Calculated properties

We ran ωB97M-V//ωB97X-D3(BJ) on gaseous WCl5(NMe3) (name: pentachloro(trimethylamine)tungsten) and found that its W 5d share of the orbital emptied by vertical ionization is 64 %, its Cl 3p share of the orbital emptied by vertical ionization is 33 % and its root-mean-square radius of the orbital emptied by vertical ionization is 1.7 Å.